DFT results

Within PBEsol on r2SCAN+rVV10 geometries, RP Sr5Ti4O13 ((001) film clamped to the lattice of LaNiO3, space group Ccce, the ideal Ruddlesden-Popper cell's axes a ≤ b) (remark: not checked against measurements) is found to have a mean Born effective charge Z*_aa of Sr of 2.47 e, a mean Born effective charge Z*_bb of Sr of 2.47 e, an average c-axis Born charge of strontium of 2.66 e, a mean Born effective charge Z*_aa of Ti of 7.35 e, a mean Born effective charge Z*_bb of Ti of 7.35 e and an average c-axis Born charge of titanium of 6.07 e. perovskite SrZrO3 with 1 In for Zr and 1 interstitial H in 8 formula units (lowest arrangement found, stress-free, space group P1, pseudocubic axes a ≤ b ≤ c) was studied in PBEsol on r2SCAN+rVV10 geometries (remark: not checked against measurements), where its mean Born effective charge Z*_aa of Sr equals 2.51 e, its mean Born effective charge Z*_bb of Sr equals 2.50 e, its average c-axis Born charge of strontium equals 2.47 e, its mean Born effective charge Z*_aa of Zr equals 5.81 e, its mean Born effective charge Z*_bb of Zr equals 5.84 e and its average c-axis Born charge of zirconium equals 5.73 e.